## Ni3RuSb3 (space group No. 4)
PBEsol results
volumetric mass density: 9.47 g/cc
total DOS at the Fermi energy: 0.54 per eV per atom

## MgGa2TiO6 (space group No. 33)
r2SCAN results
magnetization M: 0.00 μB/atom

## AgZn2InSe4 (space group No. 160)
r²SCAN+rVV10 results
compression modulus: 68 GPa

## λ-WFe2, (10-12) surface plane
r2SCAN results
specific surface energy: 2.91 J m-2